DFT results

Q: What does PBEsol give for ScInGaCrO6 (No. 146)?
A: The highest spin moment of any atom is 2.488 Bohr magnetons.